Computed values

When a neutral O self-interstitial in monoclinic Mn3O8Te (P2) (24-atom cell) is calculated with DFT (r2SCAN), the greatest distance moved by any host atom is 0.720 angstrom.
We ran DFT (r2SCAN) on neutral H in an interstitial position in trigonal BaIrO6Sb (P312) (27-atom cell) and found that its greatest distance moved by any host atom is 0.304 angstrom.
We ran DFT (r2SCAN) on a neutral P self-interstitial in monoclinic Ba2BrP7 (P2_1/m) (40-atom cell) and found that its greatest distance moved by any host atom is 0.328 angstrom.
We ran DFT (r2SCAN) on a neutral Fe interstitial in BaFeS2O8 (P-3) (36-atom cell) and found that its greatest distance moved by any host atom is 1.247 angstrom.
We ran DFT (r2SCAN) on a neutral Ge vacancy (site 1 of 3) in SnGe3C2 (P3m1) (24-atom cell) and found that its greatest distance moved by any host atom is 0.417 angstrom.
When neutral O in an interstitial position in rhombohedral Ca2N (R-3m) (36-atom cell) is calculated with DFT (r2SCAN), the greatest distance moved by any host atom is 0.275 angstrom.
We ran DFT-PBEsol on a neutral Mg interstitial in MgCr5S8 (I-4m2) (28-atom cell) and found that its greatest distance moved by any host atom is 1.992 angstrom.
We ran DFT (r2SCAN) on neutral Li in an interstitial position in trigonal BaIrO6Rh (P312) (27-atom cell) and found that its greatest distance moved by any host atom is 0.199 angstrom.
When a neutral Sn self-interstitial in tetragonal MgRu2Sn2 (P4/mbm) (30-atom cell) is calculated with DFT (r2SCAN), the greatest distance moved by any host atom is 2.327 angstrom.
We ran DFT (r2SCAN) on a neutral Sr self-interstitial in tetragonal O5Sr2Ti2 (P4/mmm) (36-atom cell) and found that its greatest distance moved by any host atom is 0.479 angstrom.
When a neutral Ge self-interstitial in rhombohedral Ge3Se4TeY8 (R-3m) (32-atom cell) is calculated with DFT (r2SCAN), the greatest distance moved by any host atom is 0.444 angstrom.
We ran r²SCAN+D3(BJ) on a neutral Cu interstitial in P (Amm2) (24-atom cell) and found that its greatest distance moved by any host atom is 0.237 angstrom.
We ran DFT (r2SCAN) on a neutral F interstitial in Rb2LiCdF6 (Fm-3m) (40-atom cell) and found that its greatest distance moved by any host atom is 0.532 angstrom.
When a neutral As self-interstitial in hexagonal As2Ba3Ca3P4 (P-62m) (36-atom cell) is calculated with DFT (r2SCAN), the greatest distance moved by any host atom is 0.639 angstrom.
When a neutral C vacancy (2-fold site) in PbC4O4 (I41/amd) (36-atom cell) is calculated with hybrid DFT (HSE06), the greatest distance moved by any host atom is 0.906 angstrom.
We ran DFT-PBEsol on the neutral S vacancy (site 3 of 3) in monoclinic Ba2Cu2S5U (C2/m) (30-atom cell) and found that its greatest distance moved by any host atom is 0.533 angstrom.
We ran DFT (r2SCAN) on a neutral Ta interstitial in Ca3TaN3 (Cmcm) (28-atom cell) and found that its greatest distance moved by any host atom is 0.328 angstrom.
When neutral He in an interstitial position in rhombohedral Pd4Yb3 (R-3) (28-atom cell) is calculated with DFT-PBEsol, the greatest distance moved by any host atom is 0.307 angstrom.
When a neutral Hf interstitial in Hf2ZrS4Se2 (P3m1) (36-atom cell) is calculated with r²SCAN+D3(BJ), the greatest distance moved by any host atom is 2.834 angstrom.
We ran DFT (r2SCAN) on neutral O in an interstitial position in monoclinic PdSb4Si2Ti8 (C2) (30-atom cell) and found that its greatest distance moved by any host atom is 0.726 angstrom.
When neutral H in an interstitial position in monoclinic Ge8S3Te5 (Pm) (32-atom cell) is calculated with DFT-PBEsol, the greatest distance moved by any host atom is 0.405 angstrom.
When a neutral Te interstitial in Hf3PTe3 (P21/m) (28-atom cell) is calculated with DFT (r2SCAN), the greatest distance moved by any host atom is 2.470 angstrom.
When neutral Li in an interstitial position in orthorhombic H3Na2Rb (Immm) (30-atom cell) is calculated with DFT (r2SCAN), the greatest distance moved by any host atom is 0.720 angstrom.
We ran DFT (r2SCAN) on a neutral Ir self-interstitial in tetragonal CaIr3Ti2 (P4/mmm) (54-atom cell) and found that its greatest distance moved by any host atom is 1.187 angstrom.